When Pb4Se5S3 (space group Cm) is calculated with LDA, the aggregate shear-wave velocity VS is 1.383 km/s and the Debye temperature from elastic constants is 156.0 K.
When GaPSSe3 (space group P1) is calculated with AM05, the aggregate shear-wave velocity VS is 1.873 km/s and the Debye temperature from elastic constants is 210.4 K.
When TiNbAlC (space group P63mc) is calculated with GGA-PBEsol, the aggregate shear-wave velocity VS is 4.752 km/s and the Debye temperature from elastic constants is 650.0 K.
When Mg2AgPtSb2 (space group P-4m2) is calculated with PET-OMAD-S (machine-learned potential), the aggregate shear-wave velocity VS is 1.911 km/s and the Debye temperature from elastic constants is 229.1 K.
We ran GGA-PBEsol on Li2Ga2S3Se (space group C2) and found that its aggregate shear-wave velocity VS is 2.479 km/s and its Debye temperature from elastic constants is 301.4 K.
When Ba2SeS2 (space group Cmc21) is calculated with SevenNet-l3i5 (machine-learned potential), the aggregate shear-wave velocity VS is 1.621 km/s and the Debye temperature from elastic constants is 172.2 K.
When Zn3CdSSeTe2 (space group Cm) is calculated with MACE-MPA-0 (machine-learned potential), the aggregate shear-wave velocity VS is 1.968 km/s and the Debye temperature from elastic constants is 217.9 K.
When Rh2Fe3 (space group I4/mmm) is calculated with GGA-PBEsol, the aggregate shear-wave velocity VS is 2.965 km/s and the Debye temperature from elastic constants is 424.1 K.
We ran GGA-PBEsol on InAl2NP2 (space group I-4m2) and found that its aggregate shear-wave velocity VS is 3.384 km/s and its Debye temperature from elastic constants is 432.6 K.
When Cs2Rb2Br3I (space group Cmmm) is calculated with PET-OMAD-S (machine-learned potential), the aggregate shear-wave velocity VS is 1.208 km/s and the Debye temperature from elastic constants is 112.6 K.
When Zr3TeSe2 (space group R32) is calculated with HSE, the aggregate shear-wave velocity VS is 3.165 km/s and the Debye temperature from elastic constants is 378.1 K.
We ran HISS on K2CrH5 (space group P4/mmm) (remark: not the ground state) and found that its aggregate shear-wave velocity VS is 2.940 km/s and its Debye temperature from elastic constants is 384.3 K.
We ran GGA-PBEsol on Sc2HfN (space group Immm) and found that its aggregate shear-wave velocity VS is 2.382 km/s and its Debye temperature from elastic constants is 306.6 K.
We ran GGA-PBEsol on Cd3In2GaSb3S3 (space group Cm) and found that its aggregate shear-wave velocity VS is 1.957 km/s and its Debye temperature from elastic constants is 213.2 K.
When Cs4AuIBrCl (space group P2/m) is calculated with GGA-PBEsol, the aggregate shear-wave velocity VS is 1.107 km/s and the Debye temperature from elastic constants is 102.2 K.
We ran PBE0 on K2SeSO8 (space group P1) (remark: doubtful: it relaxed to a cell whose proportions differ from the given one's by over 8%) and found that its aggregate shear-wave velocity VS is 1.868 km/s and its Debye temperature from elastic constants is 239.5 K.